Simulation summary

According to r²SCAN, Cr2KF6 [Fm-3m] has a largest atom-resolved magnetic moment of 2.86 Bohr magnetons, a J_s of 0.65 T, an unsigned degree of spin polarisation at E_F of 100 % and an energy of the lowest non-ferromagnetic order relative to the ferromagnetic state of 12 meV per magnetic atom.
According to HSE, BeCs2Cl4 [P2_1/m] has a calculated bandgap of 6.58 eV.
At the r²SCAN level, Mg2Y3N4Cl [P3m1] shows a crystal density of 4.53 g cm⁻³, a ΔE vs. competing phases of 21 meV per atom and a cohesive energy (E_coh) of 5.33 eV per atom.
At the GGA-PBE level, RhSbTe [P2_13] shows a net spin moment of 0.00 μ_B/atom.